Simulation summary

TASK on r2SCAN geometries gives Ti_Ga-doped α-Ga2O3 (R-3c) at 3.12% Ga-site occupancy (1.3×10^21 cm^-3) (q = 0 dopants in a periodic supercell, undoped-host r2SCAN lattice parameters, 1 site symmetry, scalar-relativistic) (remark: not checked against measurements; another form is close in energy, and other methods may prefer it) a Ti character of the CBM of 0.3 % and a conduction band edge spin splitting (minority minus majority) of 0.015 eV.